[DFT (PBEsol)] cobalt substituting for Sc at the Σ3 (112)[1-10] symmetric tilt grain boundary in L1₂ Al3Sc, solute coverage 1.22 atoms/nm² (remark: the functionals differ on the solute's moment): Co solute magnetic moment = 0.00 μ_B
[r2SCAN meta-GGA] symmetric Σ5 [001] tilt grain boundary on the (210) plane of CsCl-type NiAl containing Co in place of Al, solute coverage 1.36 atoms/nm² (remark: the functionals differ on the solute's moment): Co solute magnetic moment = 1.77 μ_B
[DFT (PBEsol)] Co at the Σ9 symmetric tilt GB in fcc Ir with boundary plane (114) and tilt axis [1-10], substituted for Ir, areal solute concentration 3.19 atoms/nm² (remark: a lower structure may exist): Co solute magnetic moment = 1.21 μ_B
[DFT-LDA] Co at the Σ9 (111)/(-1-15)[1-10] asymmetric tilt grain boundary in fcc Cu, substituted for Cu, areal solute concentration 1.0 atoms/nm² (remark: a lower structure may exist; the solute's site lies off the boundary plane): Co solute magnetic moment = 1.10 μ_B